formula; space group; case; functional; remark; result
non-crystalline Ga-Zn oxide of metal composition Ga:Zn = 1:5; -; "O atom (bonded to 4 Zn; 3.07 Å from the defect) at an O vacancy holding one H (charge +1; as H on metal; the missing O was bonded to 1 Ga and 3 Zn; nearest metals Zn at 1.5 Å, Zn at 2.1 Å, Zn at 2.1 Å, Ga at 2.4 Å and Zn at 3.4 Å)"; HSE06 on r²SCAN geometries; "such values missed their lab check; a learned potential made the glass"; nuclear quadrupole coupling constant C_Q of ¹⁷O 2.25 MHz
zinc-blende GaAs; F-43m; C on As's site next to a vacancy of As, charge 0, atom: As with 4 Ga at 2.41 to 2.48 Å, 4.0 Å from the defect; r2SCAN meta-GGA; -; "ground-state q_Bader(As) -0.66 e; defect-induced change in the Bader charge on arsenic 0.01 e"
Mo(110)-(2×1) with 0.5 ML of O in threefold hollow sites; -; "O atom (in C2H5O; bonded to C, and to 3 Mo of the surface) of reacted SiMe3(OEt) (split into C3H9Si (on O) and C2H5O (on Mo)), adsorbate coverage of 0.89 per nm²"; r²SCAN ΔSCF on r²SCAN+rVV10 geometries; "not checked against measurements; other products may be lower"; "core-level O 1s binding-energy shift (relative to O bonded to C and Si in gaseous SiMe3(OEt), after adding the adsorbate-free surface's work function) -0.32 eV; initial-state part of the O 1s shift (relative to O bonded to C and Si in gaseous SiMe3(OEt), after adding the adsorbate-free surface's work function) 3.03 eV; final-state (screening) part of the O 1s shift (relative to O bonded to C and Si in gaseous SiMe3(OEt), after adding the adsorbate-free surface's work function) -3.35 eV"
non-crystalline In-Ga oxide of metal composition In:Ga = 1:1; -; "In atom (with a share of the trapped electrons; neighbours O at 2.12, 2.32, 2.37, 2.42 and 2.51 Å; nearest metal In at 2.93 Å; 1.87 Å from the defect) at an O vacancy holding one H (charge -1; as H on metal; the missing O was bonded to 3 In; nearest metals In at 1.7 Å, In at 1.9 Å, In at 2.4 Å, Ga at 3.4 Å and In at 3.4 Å)"; r2SCAN meta-GGA; "not checked against measurements; a learned potential made the glass; metals trap two of the electrons, and in HSE06 such forms are almost never as stable as charge +1; without the cell's charged background, about 0.2 eV higher per unit of positive charge; with the core hole its sign may differ"; "initial-state In 1s core-level shift (CLS) from the mean In binding energy in the defect-free film 0.39 eV; initial-state In 1s core-level shift (CLS) from the same atom's binding energy in the pristine structure 0.28 eV"
second TS of F⁻-induced Ge–Si bond scission in aqueous GeHF2-SiH3 (a molecular model of SiGe); -; "3 further explicit waters, etchant at 1 mol/L, associative path; at this point: Ge-O forms"; ωB97M-V/SMD//B3LYP-D4; -; "Wiberg bond index (WBI) for the Ge-Si bond to the departing group 0.91; IAO partial charge of the central Ge 1.15 e; intrinsic atomic orbital (IAO) charge of the departing silicon 0.39 e; Ge-O WBO (bond being formed) 0.16"
InGaZnO4; P2/m; P on O's site, with its cations ordered, on the O site with 3 In + 1 Zn neighbours at a mean 2.12 Å, net spin 1 μB at charge +4 and 0 μB at charge +3; HISS + one-dimensional multiphonon theory with HSE06 coupling; "it has rearranged away from the named sites; one charge is never the lowest (negative U); an unsure charge correction; one vibration describes it poorly; from an extrapolated curve; near or past the s-wave limit, so it only shows fast capture; such values missed their lab check badly, and real capture can be far faster"; σ_n(T = 300 K) for direct multiphonon capture of an electron at a defect of charge +4 3.8e-12 cm²
anatase TiO2 co-doped with 1 Zn substituting for Ti and 2 interstitial H per 8 formula units; -; most stable of the configurations tested, unstressed, P1 space group; r²SCAN+rVV10; not checked against measurements; "normalised weight w_O at the valence band edge 0.88; normalised weight w_Zn at the valence band edge 0.08; relative contribution of Ti orbitals to the CB edge 0.98"
gas-phase dissociative ionization e⁻ + Mg(NHMe)2 → Mg(NHMe) + NHMe⁺ (rearranged) + 2 e⁻; -; -; ωB97M-V//ωB97X-D3(BJ); not checked against measurements; thermochemical threshold at 0 K 9.17 eV